[r2SCAN meta-GGA] (110)-oriented AgCd2GaS4 surface (Pmn21) (remark: on (110), C next to Cd, H to Cd and S): barrier to splitting adsorbed CH4 in r2SCAN = 2.01 eV, barrier to splitting gaseous CH4 in r2SCAN = 1.872 eV, transition-state energy for splitting CH4 in r2SCAN = 1.87 eV
[r2SCAN+rVV10] (0001)-oriented SnIr2O6 surface (P-31m): work function = 5.47 eV
[r2SCAN meta-GGA] Heusler Ni2NbGa: net magnetic moment = 0.00 μB/atom
[r2SCAN with the RPA's correction] rock-salt MnN (Fm-3m), neutral N vacancy: energy of a vacancy of the most electronegative element with the RPA's correction = 0.27 eV
[r2SCAN meta-GGA] K3ZnH5 (I4/mcm): formation energy = -0.32 eV/atom
[r2SCAN+rVV10] (01-1)-oriented CuSi8As8S7 surface (P1): surface energy = 0.18 J/m2
[r2SCAN+rVV10] Sc2CO (R-3m): density = 4.12 g/cm³, energy above competing phases = 22 meV/atom, cohesive energy = 6.92 eV/atom, states at Fermi level = 0.03 per eV per atom
[band alignment in G0W0 (on r2SCAN's bands)] (100)-oriented NaGeSbO5 surface (C2/c) (remark: about 0.8 eV more on a face of like energy): ionisation energy by G0W0 = 9.21 eV, electron affinity by G0W0 at the most stable face = 4.05 eV
[r2SCAN+rVV10] HfMoN (P4/nmm): shear modulus = 161 GPa, Young's modulus = 403 GPa
[r2SCAN meta-GGA] fluorite-type CoSi2 (Fm-3m), (111) surface (remark: on (111), N next to Co and Si, H to Co): energy of NH3's fragments side by side in r2SCAN = -1.46 eV
[r2SCAN meta-GGA] Pt5InSi (P4/mmm), (111) surface: surface energy = 1.71 J/m2
[r2SCAN+rVV10] barium orthogermanate (Pna21): net magnetic moment = 0.00 μB/atom
[r2SCAN+rVV10] MgZn4Te5 (P3m1), lithium at an interstitial site: volume that one added Li atom takes up = 13.4 Å³, change of the cell's net moment with one Li atom added = 0.00 μB
[DD-r2SCANH with spin-orbit coupling] orthorhombic bismuth metasilicate (Cmc21): excess of the least direct gap over the band gap by DD-r2SCANH = 0.11 eV
[r2SCAN meta-GGA] Hf4O (Cmce), (001) surface (remark: on (001), with the saddle 3.34 eV below the gas): barrier to splitting gaseous N2 in r2SCAN = 0.00 eV
[r2SCAN meta-GGA] Dy2Cu2Sn (Cmmm): density = 9.06 g/cm³, states at Fermi level = 0.677 per eV per atom